When Hf₄GaC₂ (Cmcm) is calculated with r2SCAN meta-GGA, the intrinsic coherence length ξ0 is 1457 nm, the clean-limit London penetration depth (r2SCAN) is 63 nm, the r2SCAN-calculated λ × mean-squared phonon energy is 487 meV² and the α²F-weighted log-average phonon energy from r2SCAN is 22.0 meV.

When Ta2BN (Cmcm) is calculated with Eliashberg theory (on r2SCAN's linear response, with PBEsol's spin-orbit correction), the intrinsic coherence length ξ0 is 204 nm, the product λ⟨ω²⟩ of EPC constant and mean square phonon frequency in r2SCAN, with any SOC correction is 687 meV² and the r2SCAN logarithmically averaged phonon energy ħω_log, with the spin-orbit coupling correction if any is 20.7 meV.

When Ta₃NbW (I4mm) (spin-orbit: if heavy) is calculated with Eliashberg theory (on r2SCAN's linear response, with PBEsol's spin-orbit correction), the intrinsic coherence length ξ0 is 83 nm, the relative width of the superconducting gap distribution on the Fermi surface in r2SCAN, with any spin-orbit coupling correction is 35 % and the product λ⟨ω²⟩ of EPC constant and mean square phonon frequency in r2SCAN, with any SOC correction is 204 meV².

We ran Eliashberg theory (on r2SCAN's linear response, with PBEsol's spin-orbit correction) on Zr₆RuBi₂ (P6̄2m) and found that its intrinsic coherence length ξ0 is 21.6 nm, its product λ⟨ω²⟩ of EPC constant and mean square phonon frequency in r2SCAN, with any SOC correction is 159 meV² and its r2SCAN logarithmically averaged phonon energy ħω_log, with the spin-orbit coupling correction if any is 8.2 meV.

We ran r2SCAN meta-GGA on BaMgZn₂ (Pnma) and found that its intrinsic coherence length ξ0 is 484.3 nm, its clean-limit London penetration depth (r2SCAN) is 84 nm, its r2SCAN-calculated λ × mean-squared phonon energy is 77 meV² and its α²F-weighted log-average phonon energy from r2SCAN is 8.9 meV.

When CaMg₄Sn₂ (P4₂/mnm) is calculated with Eliashberg theory (on r2SCAN's linear response, with PBEsol's spin-orbit correction), the intrinsic coherence length ξ0 is 273 nm, the product λ⟨ω²⟩ of EPC constant and mean square phonon frequency in r2SCAN, with any SOC correction is 155 meV² and the r2SCAN logarithmically averaged phonon energy ħω_log, with the spin-orbit coupling correction if any is 11.6 meV.